Within DFT (r2SCAN), Mo2IrSi3 (P4/mmm) is found to have an average DOS within approximately ±0.2 eV of the Fermi level of 0.582 states/eV per atom, a ħω_p (directional average) of 6.436 eV, an intraband plasma energy for polarisation parallel to the basal plane of 6.834 eV, a bare c-axis plasma frequency ωp,c of 5.558 eV, a product of resistivity and electron mean free path, averaged over directions of 7.647 10⁻¹⁶ Ω m² and a ρλ perpendicular to the c-axis of 6.895 10⁻¹⁶ Ω m². Within DFT (LDA), Sr5Ga (P4/mmm) is found to have an average DOS within approximately ±0.2 eV of the Fermi level of 1.103 states/eV per atom. LaPtZnAl2 (I4mm) was studied in DFT (r2SCAN), where its average DOS within approximately ±0.2 eV of the Fermi level equals 0.521 states/eV per atom, its ħω_p (directional average) equals 4.751 eV, its intraband plasma energy for polarisation parallel to the basal plane equals 5.125 eV, its bare c-axis plasma frequency ωp,c equals 3.898 eV, its product of resistivity and electron mean free path, averaged over directions equals 13.71 10⁻¹⁶ Ω m² and its ρλ perpendicular to the c-axis equals 11.56 10⁻¹⁶ Ω m². YZrAl6 (P-6m2) was studied in r²SCAN+SOC, where its average DOS within approximately ±0.2 eV of the Fermi level equals 0.186 states/eV per atom.